DFT results

formula & space group & case & functional & remark & result & measured \\
\hline
ScSiTe & P-3m1 & - & r²SCAN & - & average volume per atom 25.0 Å³ per atom & - \\
KNbW6S14 & P-6, #174 & - & HSE & - & calculated band gap E_g 2.21 eV & - \\
KHfTi2N4 & R3m, #160 & - & r²SCAN & - & K_0 169 GPa & - \\
Re2B2C & P63/mmc, #194 & - & r²SCAN & - & calculated band gap E_g 0.00 eV & - \\
cubic HfV2O7 & Pa-3, #205 & - & r2SCAN+U & - & mean specific surface energy of the Wulff polyhedron 0.56 J m⁻²; proportion of the equilibrium particle surface occupied by the dominant facet type 100 %; flatness of the Wulff construction 1; crystal elongation from the Wulff construction 1; particle sphericity from the Wulff construction 0.81; formation energy E_f of 5 nm NPs -2.726 eV per atom & - \\
AgGaAl2P2S2 & Pmc21, #26 & - & a search for surface states (r2SCAN) & - & calculated part of the energy gap E_g taken up by surface states 0.04 eV; calculated extent of occupied surface states into the band gap 0.04 eV; calculated extent of unoccupied surface states into the band gap 0.00 eV & - \\
PbCu2O4(101) & I41/a, #88 & - & r2SCAN+U & - & surface formation energy 1.04 J m⁻² & - \\
ScRu3Al2 & Cmmm, #65 & - & r²SCAN & - & shear modulus 82 GPa; Young's modulus E 214 GPa & - \\
GdMg11FeSi11O36 & Pm, #6 & - & r²SCAN & - & shear modulus 111 GPa; Young's modulus E 284 GPa & - \\
Ba2Zr9C6Bi4 & R-3, #148 & - & r²SCAN & - & heat of formation -0.90 eV per atom & - \\
CoPt2Zn & P4/mmm, #123 & - & r²SCAN & - & maximum magnetic moment on an individual atom 2.18 μB; magnetization 0.00 T; modulus of the electron spin polarization P(E_F) 0.00 %; energy of the lowest non-ferromagnetic order relative to the ferromagnetic state -105 meV per magnetic atom & - \\
LiBaCuS2(103) & Fddd, #70 & - & r²SCAN & - & surface formation energy 0.47 J m⁻² & - \\
AgNiO2 & P1, #1 & - & r²SCAN & - & K_0 92 GPa & - \\
Ni2VPb & I4/mmm & (001) surface & PET-MAD, on structures that it relaxed and DFT didn't & on (001), next to Ni and V & MLIP energy of adjacent coadsorbed H2 fragments (MLIP-relaxed structures) -0.50 eV & - \\
Lu2Mg7(10-10) & R3m, #160 & - & r²SCAN & - & surface formation energy 0.88 J m⁻² & - \\
Ac3Os4Ge13(118) & I-4m2, #119 & - & r²SCAN & - & surface formation energy 0.88 J m⁻² & - \\
GeSe2 & P21/c & Se vacancy & the study of a defect in HSE06 (with r2SCAN+rVV10's lattice and size correction) & - & depth of the defect donor level from the conduction band edge (HSE06 hybrid functional) 1.96 eV; E_A − E_VBM of the defect (HSE06) 1.89 eV; depth of the deepest anion vacancy level from the nearest band edge (HSE06) 0.31 eV & - \\
La2MnNbO6(011) & P21/c, #14 & - & r²SCAN & - & surface formation energy 0.92 J m⁻² & - \\
KTa2W2N5 & P-6m2, #187 & - & r²SCAN & - & volumetric mass density 12.40 g/cm³; energy above the lowest-energy combination of other phases 45 meV/atom; cohesive energy per atom 6.54 eV per atom; electronic density of states at the Fermi level N(E_F) 0.05 per eV per atom & - \\
SrCa(CO3)2 & Pmc21, #26 & - & HSE & - & calculated band gap E_g 6.79 eV & - \\
Ba2InAs2F(211) & P42/mcm, #132 & - & r2SCAN+rVV10 & - & surface formation energy 0.65 J m⁻² & - \\
Ba2Sr4Cd3Mo3O18 & P-3, #147 & - & r2SCAN+rVV10 & - & electron effective mass 3.58 m_e & - \\
Al4SiC4 & P63mc, #186 & - & r2SCAN+rVV10 & - & volumetric mass density 3.04 g/cm³; energy above the lowest-energy combination of other phases 51 meV/atom; cohesive energy per atom 5.82 eV per atom & density 3.03 g/cm³ (hexagonal) \\
SrSnTe2 & P4/mmm, #123 & - & r²SCAN & - & heat of formation -1.12 eV per atom & - \\